Zr(OiPr)4 adsorbed on hydroxylated α-Al2O3(0001), with 15.3 bridging OH per nm², molecularly adsorbed at 0.73 per nm² / r2SCAN+rVV10 / shortest interfacial Zr-O bond, adsorbate Zr to substrate O 2.37 angstrom / shortest donor-H-to-acceptor distance in O-H···O hydrogen bonds from the surface 1.81 angstrom / maximum change in Zr–O bond length upon adsorption 0.078 angstrom / maximum change in C–O bond length upon adsorption 0.021 angstrom
Zr(NMe2)4 adsorbed on Si0.5Ge0.5(100), with OH on each dimer's Si and H on its Ge, on alternate sides of the row, molecularly adsorbed at 0.82 per nm² / r2SCAN+rVV10 (remark: one random arrangement of the alloy; at best metastable, as a reacted form is lower in r2SCAN+rVV10) / shortest interfacial Zr-O bond, adsorbate Zr to substrate O 2.23 angstrom / shortest interfacial N-Si bond, adsorbate N to substrate Si 1.89 angstrom / maximum change in Zr–N bond length upon adsorption 0.272 angstrom / maximum change in C–N bond length upon adsorption 0.038 angstrom